DFT results

We ran r2SCAN+D3(BJ) on BiPTe$_2$S [P2/m] and found that its lowest optical phonon at the zone centre (negative if imaginary) is -46.03 cm⁻¹. When FrK3Br4 [Cmmm] (on the lattice of FrRb3Br4) is calculated with PET-MAD-S 1.6 (machine-learned potential), the lowest optical phonon at the zone centre (negative if imaginary) is 30.40 cm⁻¹.